Calculated properties

Compound & Space group & Case & Theory & Electron affinity χ [eV] & experiment \\
\hline
LiNbO$_3$ & C2/c & (001) surface, 14.7 Å film & WC & 3.13 & LiNbO3 (R3c): electron affinity = 1.5 eV \\